Computed values

Q: What does r2SCAN meta-GGA give for Ge-doped Σ3 (112)[1-10] symmetric tilt grain boundary of fcc Ir (solute concentration at the boundary of 1 atom/0.72 nm²) (remark: this method missed its lab check)?
A: The E_seg at the most favorable segregation site, relative to a substitutional site in bulk Ir (negative if bound) is -0.58 eV.